[HSE06 on r2SCAN+rVV10 geometries] non-polar orthorhombic (Pbcn) HfO2 with N on 3.12% of the anion sites and compensating vacancies on 1.56% of the O sites, relaxed lattice, Hf32O61N2 simulation cell (remark: not checked against measurements): energy relative to the polar Pca21 phase = 30.3 meV per formula unit